zinc-blende AlAs [F-43m], W on Al's site
functional: r²SCAN
r_min(W–As), charge state q = +1: 2.48 Å
W off-site displacement, q = +1: 0.05 Å

hydroxylated (101) face of α-cristobalite (SiO2) bearing 4.9 Q³ silanols per nm², etch step (*O)3Si(OCH3) + HF(g) + H2O(g) → (*O)2SiF(OCH3) + *OH + H2O(g) (HF breaking the Si-O back bond, with H2O as the proton's relay), 1.63 nm² supercell
functional: r2SCAN+rVV10
Δμ per cell along the outward normal (final minus initial surface, any gaseous product removed): 0.16 e Å

isolated Al⁰–Zr⁰ atom pair, sign convention: + for a positive Zr end, state: lowest found
functional: scalar-relativistic r2SCAN
permanent dipole moment (PDM) at R = 0.2 Å: -1.66 D
permanent dipole moment (PDM) at R = 0.25 Å: 0.60 D
permanent dipole moment (PDM) at R = 0.3 Å: 0.98 D
permanent dipole moment (PDM) at R = 0.35 Å: 1.76 D
permanent dipole moment (PDM) at R = 0.4 Å: 2.65 D
permanent dipole moment (PDM) at R = 0.45 Å: 3.34 D

tetragonal rutile SnO2, substitutional Zr impurity at the Sn site (Zr_Sn), charge-neutral
functional: GGA-PBEsol
nearest-neighbor Zr–O distance (2 O atoms): 2.09 Å
radial force constant k_r between Zr and each of its 2 nearest O neighbours: 5.4 eV/Å²
3rd to 6th shortest Zr–O interatomic distance: 2.09 Å
spring constant for stretching between zirconium and the 3rd to 6th closest oxygen atoms: 6.0 eV/Å²

a-InGaZnO4 (cooling rate 3 K/ps), O atom (bonded to 1 In, 1 Ga and 1 Zn; 2.80 Å from the defect) at an O vacancy holding one H (charge -1; as H on metal; the missing O was bonded to 2 Ga and 1 Zn; nearest metals Zn at 1.4 Å, Ga at 1.4 Å, Ga at 2.0 Å, Zn at 3.4 Å and Zn at 3.7 Å)
functional: HSE06 on r2SCAN geometries
remark: such values missed their lab check; a learned potential made the glass; it may ionize in a larger cell; metals trap two of the electrons, and in HSE06 such forms are almost never as stable as charge +1
nuclear quadrupole coupling constant C_Q of ¹⁷O: 5.72 MHz

lutetium-doped wurtzite AlN (16.7% of cation sites), (0001) film, 0% biaxial strain, Al40Lu8N48 SQS cell, homogeneous polarization switching via the h-BN-like structure
functional: LDA
remark: the same calculation in r2SCAN+rVV10 missed its lab check; real films switch at far lower fields
intrinsic coercive field from the maximum slope of the switching path, forward: 30.5 MV/cm
intrinsic coercive field from the maximum slope of the switching path, backward: 30.3 MV/cm

4H-SiC [P63mc], Cl-H pair (Cl_C–H_i), 4H polytype, charge -1, spin 1/2, on the hexagonal site of C, about C1 symmetry, nucleus: Cl with 3 Si at 2.15 to 2.47 Å, part of the defect, 2.47 Å from the atom with the most spin
functional: PBEsol on HSE06 geometries
remark: the isotropic part lacks core polarization; in a test radical the isotropic part was over 25% off the all-electron value
³⁵Cl isotropic hyperfine coupling constant: 12.2 MHz
anisotropic ³⁵Cl hyperfine parameter b (A∥ = a + 2b): 2.48 MHz

the gas-phase dissociative ionization e⁻ + InCl3(PMe3) → InCl3⁺ + PMe3 + 2 e⁻
functional: ωB97M-V//ωB97X-D3(BJ)
remark: not checked against measurements
0 K thermochemical threshold energy: 12.49 eV